First-principles data

## rhombohedral O3Sc2 (R-3c), ion: O, by: vacancy, directions: 1
r2SCAN (on a learned potential's structures, which DFT didn't relax again where its forces were small, with any size correction from that potential's own relaxations) results
migration barrier for O by vacancies along the easiest path: 0.89 eV